According to DFT-r2SCAN, tetragonal Ga₂Ir₃Ta in #123 (at 5 gigapascals) (remark: doubtful) has an elastic stiffness constant C11 of 490.5 GPa. At the MACE-MPA-0 (machine-learned potential) level, Ag2FeSe2O6 in R-3m (remark: not the ground state) shows an elastic stiffness constant C11 of 122.8 GPa, an elastic stiffness constant C12 of 68.00 GPa, an elastic stiffness constant C13 of 37.33 GPa, an elastic stiffness constant C33 of 87.86 GPa and an elastic stiffness constant C44 of -11.56 GPa. According to MACE-MPA-0 (machine-learned potential), rhombohedral cadmium germanium nitride (CdGeN₂) in #166 has an elastic stiffness constant C11 of 89.62 GPa, an elastic stiffness constant C12 of 44.20 GPa, an elastic stiffness constant C13 of 38.90 GPa, an elastic stiffness constant C33 of 207.8 GPa and an elastic stiffness constant C44 of -2.64 GPa. At the MACE-MPA-0 (machine-learned potential) level, tetragonal TaFeCa₂O₆ in #123 shows an elastic stiffness constant C11 of 327.8 GPa, an elastic stiffness constant C12 of 97.19 GPa, an elastic stiffness constant C13 of 89.10 GPa, an elastic stiffness constant C33 of 270.8 GPa and an elastic stiffness constant C44 of -59.48 GPa.